Simulation summary

We ran PBEsol on the band of the Si-O stretch of O bonded to Hf and Si (mixed with the Hf-O stretch of O bonded to Hf and Si; one mode per cell) at the reacting site after the step O-HfI3* + H2S → O-HfI2(SH)* + HI (earlier: HfI4 binds at O-H and loses I as HI) on α-cristobalite SiO2(101) with 4.9 single silanols per nm² (1.6 nm² cell) (remark: such values missed their lab check in r2SCAN+rVV10; the product may have lower forms) and found that its ν̃_harm is 1007 cm-1.